DFT results

Q: What does r2SCAN give for a Ga atom (neighbours O at 1.83, 1.86, 1.86 and 1.87 Å; nearest metal Zn at 2.90 Å; 2.58 Å from the defect) at interstitial H (charge 0; as H on metal; nearest metals Zn at 1.7 Å, Zn at 2.4 Å, Ga at 2.6 Å, Zn at 2.9 Å and Ga at 3.0 Å) in a-GaZnO (Ga:Zn = 1:1) (remark: a learned potential made the glass; this method's Ga and In couplings were 30 to 70% too small in two measured radicals; the isotropic part lacks core polarization; this form is never the stable one in HSE06)?
A: The isotropic ⁶⁹Ga hyperfine interaction A_iso is -20.1 MHz, the ⁶⁹Ga principal hyperfine coupling (smallest in magnitude) is -19.7 MHz, the ⁶⁹Ga hyperfine coupling Ayy (intermediate-magnitude principal value) is -20.1 MHz and the principal ⁶⁹Ga HFCC (largest in magnitude) is -20.4 MHz.

Task: estimate the r2SCAN result for a Ga atom (neighbours O at 1.82, 1.83, 1.86 and 1.93 Å; nearest metal Ga at 3.03 Å; 4.93 Å from the defect) at an O vacancy (charge +1; the missing O was bonded to 2 Ga and 1 Zn; nearest metals Ga at 1.9 Å, Zn at 2.0 Å, Ga at 2.2 Å, Ga at 3.2 Å and Ga at 3.5 Å) in a-GaZnO (Ga:Zn = 2:1) (remark: not checked against measurements; a learned potential made the glass; this method's Ga and In couplings were 30 to 70% too small in two measured radicals; the isotropic part lacks core polarization; this form is never the stable one in HSE06).
Answer: isotropic ⁶⁹Ga hyperfine interaction A_iso 51.1 MHz, ⁶⁹Ga principal hyperfine coupling (smallest in magnitude) 49.1 MHz, ⁶⁹Ga hyperfine coupling Ayy (intermediate-magnitude principal value) 49.8 MHz and principal ⁶⁹Ga HFCC (largest in magnitude) 54.4 MHz

Task: estimate the r2SCAN result for a Ga atom (neighbours O at 1.80, 1.84 and 1.87 Å; nearest metal Ga at 2.94 Å; 1.86 Å from the defect) with the most spin in its sphere at an O vacancy (charge +1; the missing O was bonded to 1 In and 2 Ga; nearest metals Ga at 1.8 Å, Ga at 1.9 Å, In at 2.2 Å, Ga at 3.0 Å and Ga at 3.2 Å) in a-InGaZnO (In:Ga:Zn = 1:4:1) (remark: not checked against measurements; a learned potential made the glass; this method's Ga and In couplings were 30 to 70% too small in two measured radicals; the isotropic part lacks core polarization; this form is never the stable one in HSE06).
Answer: isotropic ⁶⁹Ga hyperfine interaction A_iso 1139 MHz, ⁶⁹Ga principal hyperfine coupling (smallest in magnitude) 1078 MHz, ⁶⁹Ga hyperfine coupling Ayy (intermediate-magnitude principal value) 1080 MHz and principal ⁶⁹Ga HFCC (largest in magnitude) 1260 MHz

Task: estimate the LAK on r2SCAN geometries result for a Ga atom (neighbours O at 1.83, 1.86 and 1.91 Å; nearest metal Ga at 3.18 Å; 2.68 Å from the defect) with the most spin in its sphere at an O vacancy holding one H (charge 0; as H on metal; the missing O was bonded to 2 Ga and 1 Zn; nearest metals Zn at 1.7 Å, Ga at 1.7 Å, Ga at 2.7 Å, Ga at 3.6 Å and In at 3.8 Å) in a-InGaZnO₄ (low density, 4.75 g/cc) (remark: not checked against measurements; a learned potential made the glass; it may ionize in a larger cell; the isotropic part lacks core polarization; this form is never the stable one in HSE06).
Answer: isotropic ⁶⁹Ga hyperfine interaction A_iso 1936 MHz, ⁶⁹Ga principal hyperfine coupling (smallest in magnitude) 1879 MHz, ⁶⁹Ga hyperfine coupling Ayy (intermediate-magnitude principal value) 1881 MHz and principal ⁶⁹Ga HFCC (largest in magnitude) 2050 MHz

Task: estimate the r2SCAN result for a Ga atom (neighbours O at 1.81, 1.81 and 1.84 Å; nearest metal In at 3.01 Å; 1.91 Å from the defect) with the most spin in its sphere at an O vacancy (charge +1; the missing O was bonded to 2 In and 2 Ga; nearest metals Ga at 1.9 Å, In at 2.0 Å, In at 2.6 Å, Ga at 2.7 Å and Zn at 3.0 Å) in a-InGaZnO (In:Ga:Zn = 2:3:1) (remark: not checked against measurements; a learned potential made the glass; this method's Ga and In couplings were 30 to 70% too small in two measured radicals; the isotropic part lacks core polarization; this form is never the stable one in HSE06).
Answer: isotropic ⁶⁹Ga hyperfine interaction A_iso 1148 MHz, ⁶⁹Ga principal hyperfine coupling (smallest in magnitude) 1088 MHz, ⁶⁹Ga hyperfine coupling Ayy (intermediate-magnitude principal value) 1092 MHz and principal ⁶⁹Ga HFCC (largest in magnitude) 1264 MHz

Q: What does r2SCAN give for a Ga atom (neighbours O at 1.84, 1.84, 1.84 and 1.90 Å; nearest metal Zn at 2.99 Å; 3.62 Å from the defect) at an O vacancy holding one H (charge 0; as H on metal; the missing O was bonded to 3 Ga; nearest metals Ga at 1.7 Å, Ga at 1.9 Å, Ga at 2.1 Å, Zn at 2.6 Å and Zn at 3.4 Å) in amorphous Ga-Zn oxide (Ga:Zn = 1:2) (remark: not checked against measurements; a learned potential made the glass; it may ionize in a larger cell; this method's Ga and In couplings were 30 to 70% too small in two measured radicals; the isotropic part lacks core polarization; this form is never the stable one in HSE06)?
A: The isotropic ⁶⁹Ga hyperfine interaction A_iso is 80.2 MHz, the ⁶⁹Ga principal hyperfine coupling (smallest in magnitude) is 77.6 MHz, the ⁶⁹Ga hyperfine coupling Ayy (intermediate-magnitude principal value) is 77.8 MHz and the principal ⁶⁹Ga HFCC (largest in magnitude) is 85.3 MHz.

Q: What does r2SCAN give for a Ga atom (neighbours O at 1.87, 1.88, 1.98, 1.99 and 2.01 Å; nearest metal Ga at 2.71 Å; 4.67 Å from the defect) at an O vacancy holding one H (charge 0; as H on metal; the missing O was bonded to 3 Ga and 1 Zn; nearest metals Ga at 1.6 Å, Ga at 1.9 Å, Ga at 2.3 Å, Zn at 2.7 Å and Ga at 3.4 Å) in a-GaZnO (Ga:Zn = 5:1) (remark: not checked against measurements; a learned potential made the glass; this method's Ga and In couplings were 30 to 70% too small in two measured radicals; the isotropic part lacks core polarization; this form is never the stable one in HSE06)?
A: The isotropic ⁶⁹Ga hyperfine interaction A_iso is 28.8 MHz, the ⁶⁹Ga principal hyperfine coupling (smallest in magnitude) is 27.8 MHz, the ⁶⁹Ga hyperfine coupling Ayy (intermediate-magnitude principal value) is 27.9 MHz and the principal ⁶⁹Ga HFCC (largest in magnitude) is 30.7 MHz.

Q: What does HSE06 on r2SCAN geometries give for a Ga atom (neighbours O at 1.82, 1.83 and 1.85 Å; H at 1.61 Å; nearest metal Ga at 3.18 Å; 1.61 Å from the defect) at an O vacancy holding one H (charge 0; as H on metal; the missing O was bonded to 3 Ga; nearest metals Ga at 1.8 Å, In at 2.0 Å, Ga at 2.7 Å, Ga at 3.3 Å and Ga at 3.4 Å) in a-InGaO (In:Ga = 1:1) (remark: not checked against measurements; a learned potential made the glass; this method's Ga and In couplings were 30 to 70% too small in two measured radicals; the isotropic part lacks core polarization; this form is never the stable one in HSE06)?
A: The isotropic ⁶⁹Ga hyperfine interaction A_iso is 33.2 MHz, the ⁶⁹Ga principal hyperfine coupling (smallest in magnitude) is 30.1 MHz, the ⁶⁹Ga hyperfine coupling Ayy (intermediate-magnitude principal value) is 30.6 MHz and the principal ⁶⁹Ga HFCC (largest in magnitude) is 38.8 MHz.

Q: What does HSE06 on r2SCAN geometries give for a Ga atom (neighbours O at 1.87, 1.89 and 1.91 Å; nearest metal Zn at 3.18 Å; 1.8 Å from the defect) with the most spin in its sphere at an O vacancy (charge +1; the missing O was bonded to 1 In, 1 Ga and 1 Zn; nearest metals Ga at 1.8 Å, Zn at 2.1 Å, In at 2.4 Å, Zn at 3.3 Å and Zn at 3.8 Å) in a-InGaZnO (In:Ga:Zn = 5:1:6) (remark: not checked against measurements; a learned potential made the glass; it may ionize in a larger cell; this method's Ga and In couplings were 30 to 70% too small in two measured radicals; the isotropic part lacks core polarization; this form is never the stable one in HSE06)?
A: The isotropic ⁶⁹Ga hyperfine interaction A_iso is 2420 MHz, the ⁶⁹Ga principal hyperfine coupling (smallest in magnitude) is 2353 MHz, the ⁶⁹Ga hyperfine coupling Ayy (intermediate-magnitude principal value) is 2356 MHz and the principal ⁶⁹Ga HFCC (largest in magnitude) is 2552 MHz.

Task: estimate the r2SCAN result for a Ga atom (neighbours O at 1.87, 1.88, 1.90 and 1.90 Å; nearest metal Zn at 2.89 Å; 4.84 Å from the defect) at an O vacancy holding one H (charge 0; as H on metal; the missing O was bonded to 3 Ga; nearest metals Ga at 1.9 Å, Ga at 1.9 Å, Ga at 2.0 Å, Ga at 3.3 Å and Ga at 3.3 Å) in a-InGaZnO (In:Ga:Zn = 1:3:2) (remark: not checked against measurements; a learned potential made the glass; it may ionize in a larger cell; this method's Ga and In couplings were 30 to 70% too small in two measured radicals; the isotropic part lacks core polarization; this form is never the stable one in HSE06).
Answer: isotropic ⁶⁹Ga hyperfine interaction A_iso 147 MHz, ⁶⁹Ga principal hyperfine coupling (smallest in magnitude) 144 MHz, ⁶⁹Ga hyperfine coupling Ayy (intermediate-magnitude principal value) 144 MHz and principal ⁶⁹Ga HFCC (largest in magnitude) 154 MHz

Q: What does LAK on r2SCAN geometries give for a Ga atom (neighbours O at 1.82, 1.86 and 1.90 Å; nearest metal In at 3.02 Å; 1.74 Å from the defect) with the most spin in its sphere at an O vacancy (charge +1; the missing O was bonded to 1 In, 1 Ga and 1 Zn; nearest metals Ga at 1.7 Å, In at 2.1 Å, Zn at 2.4 Å, In at 3.5 Å and In at 3.5 Å) in amorphous In-Ga-Zn oxide (In:Ga:Zn = 1:1:4) (remark: not checked against measurements; a learned potential made the glass; it may ionize in a larger cell; the isotropic part lacks core polarization; this form is never the stable one in HSE06)?
A: The isotropic ⁶⁹Ga hyperfine interaction A_iso is 1767 MHz, the ⁶⁹Ga principal hyperfine coupling (smallest in magnitude) is 1705 MHz, the ⁶⁹Ga hyperfine coupling Ayy (intermediate-magnitude principal value) is 1711 MHz and the principal ⁶⁹Ga HFCC (largest in magnitude) is 1885 MHz.

Task: estimate the HSE06 on r2SCAN geometries result for the metal with the most spin at an O vacancy (charge +1) in a-InGaO (In:Ga = 3:1) (remark: not checked against measurements; a learned potential made the glass; this method's Ga and In couplings were 30 to 70% too small in two measured radicals; the isotropic part lacks core polarization; such forms are almost never the stable ones; some sites may ionize in a larger cell).
Answer: isotropic ⁶⁹Ga hyperfine coupling (mean over 9 sites where that is Ga) 1593 MHz, isotropic ⁶⁹Ga hyperfine coupling (lowest of 9 sites where that is Ga) 977 MHz, isotropic ⁶⁹Ga hyperfine coupling (highest of 9 sites where that is Ga) 2331 MHz and scatter (1σ) of the isotropic ⁶⁹Ga hyperfine coupling (over 9 sites where that is Ga) 472 MHz

Q: What does r2SCAN give for a Ga atom (neighbours O at 1.80, 1.82, 1.85 and 1.92 Å; nearest metal Ga at 2.93 Å; 2.25 Å from the defect) at an O vacancy holding one H (charge 0; as H on metal; the missing O was bonded to 3 Ga; nearest metals Ga at 1.1 Å, Ga at 1.8 Å, Ga at 3.0 Å, Ga at 3.5 Å and Ga at 3.7 Å) in amorphous Ga2O3 (remark: not checked against measurements; a learned potential made the glass; this method's Ga and In couplings were 30 to 70% too small in two measured radicals; the isotropic part lacks core polarization; this form is never the stable one in HSE06)?
A: The isotropic ⁶⁹Ga hyperfine interaction A_iso is -24.4 MHz, the ⁶⁹Ga principal hyperfine coupling (smallest in magnitude) is -21.4 MHz, the ⁶⁹Ga hyperfine coupling Ayy (intermediate-magnitude principal value) is -25.7 MHz and the principal ⁶⁹Ga HFCC (largest in magnitude) is -26.2 MHz.

Task: estimate the r2SCAN result for a Ga atom (neighbours O at 1.81, 1.84, 1.86 and 1.89 Å; nearest metal Zn at 2.83 Å; 3.3 Å from the defect) at interstitial H (charge 0; as H on metal; nearest metals Zn at 1.6 Å, Zn at 1.7 Å, Zn at 2.6 Å, Zn at 2.7 Å and Ga at 3.3 Å) in amorphous Ga-Zn oxide (Ga:Zn = 1:5) (remark: a learned potential made the glass; the structure isn't a minimum in HSE06; this method's Ga and In couplings were 30 to 70% too small in two measured radicals; the isotropic part lacks core polarization; this form is never the stable one in HSE06).
Answer: isotropic ⁶⁹Ga hyperfine interaction A_iso -18.7 MHz, ⁶⁹Ga principal hyperfine coupling (smallest in magnitude) -17.5 MHz, ⁶⁹Ga hyperfine coupling Ayy (intermediate-magnitude principal value) -19.1 MHz and principal ⁶⁹Ga HFCC (largest in magnitude) -19.6 MHz

Q: What does r2SCAN give for a Ga atom (neighbours O at 1.86, 1.97 and 1.99 Å; nearest metal Zn at 3.16 Å; 1.67 Å from the defect) with the most spin in its sphere at an O vacancy (charge +1; the missing O was bonded to 3 Ga; nearest metals Ga at 1.7 Å, Ga at 2.7 Å, Ga at 3.2 Å, Zn at 3.3 Å and Zn at 3.4 Å) in amorphous In-Ga-Zn oxide (In:Ga:Zn = 1:2:1) (remark: not checked against measurements; a learned potential made the glass; this method's Ga and In couplings were 30 to 70% too small in two measured radicals; the isotropic part lacks core polarization; this form is never the stable one in HSE06)?
A: The isotropic ⁶⁹Ga hyperfine interaction A_iso is 3813 MHz, the ⁶⁹Ga principal hyperfine coupling (smallest in magnitude) is 3743 MHz, the ⁶⁹Ga hyperfine coupling Ayy (intermediate-magnitude principal value) is 3745 MHz and the principal ⁶⁹Ga HFCC (largest in magnitude) is 3951 MHz.

Q: What does HSE06 on r2SCAN geometries give for a Ga atom (neighbours O at 1.85, 1.85 and 1.87 Å; nearest metal Zn at 2.89 Å; 1.87 Å from the defect) with the most spin in its sphere at an O vacancy (charge +1; the missing O was bonded to 1 In, 1 Ga and 1 Zn; nearest metals Ga at 1.9 Å, Zn at 2.1 Å, Zn at 2.6 Å, In at 3.0 Å and Ga at 3.7 Å) in a-InGaZnO (In:Ga:Zn = 2:1:2) (remark: not checked against measurements; a learned potential made the glass; this method's Ga and In couplings were 30 to 70% too small in two measured radicals; the isotropic part lacks core polarization; this form is never the stable one in HSE06)?
A: The isotropic ⁶⁹Ga hyperfine interaction A_iso is 1661 MHz, the ⁶⁹Ga principal hyperfine coupling (smallest in magnitude) is 1585 MHz, the ⁶⁹Ga hyperfine coupling Ayy (intermediate-magnitude principal value) is 1590 MHz and the principal ⁶⁹Ga HFCC (largest in magnitude) is 1807 MHz.

Q: What does r2SCAN give for a Ga atom (neighbours O at 1.85, 1.88 and 1.91 Å; H at 1.57 Å; nearest metal In at 3.18 Å; 1.56 Å from the defect) at an O vacancy holding one H (charge 0; as H on metal; the missing O was bonded to 1 In and 2 Ga; nearest metals Ga at 1.9 Å, In at 2.1 Å, Ga at 2.1 Å, Ga at 3.1 Å and Ga at 3.6 Å) in amorphous In-Ga oxide (In:Ga = 1:5) (remark: not checked against measurements; a learned potential made the glass; this method's Ga and In couplings were 30 to 70% too small in two measured radicals; the isotropic part lacks core polarization; this form is never the stable one in HSE06)?
A: The isotropic ⁶⁹Ga hyperfine interaction A_iso is 230 MHz, the ⁶⁹Ga principal hyperfine coupling (smallest in magnitude) is 216 MHz, the ⁶⁹Ga hyperfine coupling Ayy (intermediate-magnitude principal value) is 216 MHz and the principal ⁶⁹Ga HFCC (largest in magnitude) is 258 MHz.

Task: estimate the LAK on r2SCAN geometries result for a Ga atom (neighbours O at 1.78, 1.80 and 1.81 Å; nearest metal In at 2.99 Å; 1.8 Å from the defect) at an O vacancy (charge +1; the missing O was bonded to 1 In and 2 Ga; nearest metals Ga at 1.8 Å, Ga at 1.8 Å, In at 2.3 Å, Zn at 3.1 Å and Ga at 3.4 Å) in a-InGaZnO (In:Ga:Zn = 1:1:2) (remark: not checked against measurements; a learned potential made the glass; the isotropic part lacks core polarization; this form is never the stable one in HSE06).
Answer: isotropic ⁶⁹Ga hyperfine interaction A_iso 405 MHz, ⁶⁹Ga principal hyperfine coupling (smallest in magnitude) 360 MHz, ⁶⁹Ga hyperfine coupling Ayy (intermediate-magnitude principal value) 362 MHz and principal ⁶⁹Ga HFCC (largest in magnitude) 494 MHz

Q: What does LAK on r2SCAN geometries give for a Ga atom (neighbours O at 1.79, 1.83 and 1.88 Å; nearest metal Ga at 2.85 Å; 1.74 Å from the defect) at an O vacancy (charge +1; the missing O was bonded to 2 Ga; nearest metals Ga at 1.7 Å, Ga at 1.9 Å, Ga at 2.6 Å, In at 3.3 Å and In at 3.6 Å) in amorphous In-Ga oxide (In:Ga = 1:2) (remark: not checked against measurements; a learned potential made the glass; the isotropic part lacks core polarization; this form is never the stable one in HSE06)?
A: The isotropic ⁶⁹Ga hyperfine interaction A_iso is 660 MHz, the ⁶⁹Ga principal hyperfine coupling (smallest in magnitude) is 602 MHz, the ⁶⁹Ga hyperfine coupling Ayy (intermediate-magnitude principal value) is 608 MHz and the principal ⁶⁹Ga HFCC (largest in magnitude) is 771 MHz.

Task: estimate the HSE06 on r2SCAN geometries result for a Ga atom (neighbours O at 1.86, 1.88, 1.92, 1.95 and 2.07 Å; nearest metal Zn at 2.79 Å; 4.07 Å from the defect) at an O vacancy (charge +1; the missing O was bonded to 2 Ga and 1 Zn; nearest metals Ga at 1.6 Å, Ga at 1.8 Å, Zn at 2.5 Å, Ga at 3.4 Å and Zn at 3.5 Å) in a-InGaZnO (In:Ga:Zn = 1:3:6) (remark: not checked against measurements; a learned potential made the glass; this method's Ga and In couplings were 30 to 70% too small in two measured radicals; the isotropic part lacks core polarization; this form is never the stable one in HSE06).
Answer: isotropic ⁶⁹Ga hyperfine interaction A_iso -16.3 MHz, ⁶⁹Ga principal hyperfine coupling (smallest in magnitude) -15.9 MHz, ⁶⁹Ga hyperfine coupling Ayy (intermediate-magnitude principal value) -16.3 MHz and principal ⁶⁹Ga HFCC (largest in magnitude) -16.7 MHz